PBEsol predicts that SnSi3O8 (Cmmm) has a calculated band gap of 3.36 eV.

HSE06 predicts that Mo2PtNi (#25) (in the Mo2PtAg lattice) has a density of states within about 0.2 eV of the Fermi level of 0.572 states/eV per atom and a mean Fermi velocity of 4.434 10⁵ m/s.

r²SCAN+SOC predicts that ScZrBi (I4/mmm) has a formation energy of -0.56 eV per atom.

PBEsol predicts that Mn3FeAg2Al6 (#107) has a volume of 13.5 Å³ per atom.

HSE06 gives LaCo2SbAs (Fmm2) a calculated band gap of 0.00 eV.

MACE-MPA-0 (machine-learned potential) gives SrCoRuGe2 (#119) a bulk modulus of 77 GPa.

AM05 predicts that CaCu2GaSi (#107) has a volume of 16.6 Å³ per atom.

r2SCAN predicts that InGa5As6 (#157) (ε_[11-20] = -1.5%, uniaxial) has a lowest optical phonon at the zone centre (negative if imaginary) of 55.87 cm⁻¹.

AM05 predicts that VMn3Ge2C2 (P3m1) has a net magnetic moment of 0.69 μB per atom.

HSE06 gives CuGePSe (R3m) a volume of 20.5 Å³ per atom.

LDA predicts that Sr2MgZn (#123) ([100], [001] shear strain component = +3.38%) has a calculated band gap of 0.00 eV.

r²SCAN+SOC predicts that Sc3Bi2Se (#71) (in the Sc3Sb2Se lattice) has a density of states within about 0.2 eV of the Fermi level of 0.409 states/eV per atom.

r2SCAN gives Sc2RuPd (#123) a mean Fermi velocity of 5.478 10⁵ m/s, a Drude plasma energy (mean over directions) of 4.084 eV, a Drude plasma energy (in the basal plane) of 3.643 eV, a Drude plasma energy (along c) of 4.846 eV, a resistivity times mean free path, ρλ (mean over directions) of 21.18 10⁻¹⁶ Ω m² and a resistivity times mean free path, ρλ (in the basal plane) of 25.12 10⁻¹⁶ Ω m².

PBEsol+SOC gives Ca2IrCuN2 (Pmmm) a density of states within about 0.2 eV of the Fermi level of 0.327 states/eV per atom.

r2SCAN gives La2Ga2O2Se3S (Pmc21) a static dielectric constant of 21.7.

LDA predicts that MgThI2Br4 (#12) has a volume of 34.5 Å³ per atom.

PBEsol+D3(BJ) predicts that B2PAs (#26) (+2.4% equibiaxial strain in (001)) (remark: without LO-TO splitting) has a highest zone-center phonon frequency of 766 cm⁻¹.

WC gives Zr2MoCu (P4/mmm) (on the lattice of Zr2MoAu) a density of states within about 0.2 eV of the Fermi level of 0.989 states/eV per atom and a mean Fermi velocity of 3.421 10⁵ m/s.

SevenNet-0 (machine-learned potential) gives Ba2GeSe4 (Ama2) a formation energy of -1.38 eV per atom.

HSE06 gives MgLaScIn (#216) a volume of 26.5 Å³ per atom.

LDA predicts that Ba4SeTe3 (#47) (at 4.5 GPa) has a volume of 35.4 Å³ per atom.

LDA gives MgCdZn2O4 (I-4m2) an elastic Debye temperature of 538.4 K.

SCAN+rVV10 predicts that BiSb3S6 (#8) has a volume of 25.6 Å³ per atom.

PBEsol gives ilmenite cadmium metastannate (#148) (-2.4% equibiaxial strain in (10-10)) a volume of 12.6 Å³ per atom.